Calculated properties

HSE06 gives H vacancy in C8H20Cl4N2Pb (P21/c) (site 4e at 0.48 0.71 0.28) (remark: further charges may be stable; By its imaginary polar vibration the perfect crystal would distort at 0 K, and these numbers are for the undistorted form) a (+/0) CTL above the VBM of 0.94 eV and a donor ionization energy (+/0) of 2.95 eV.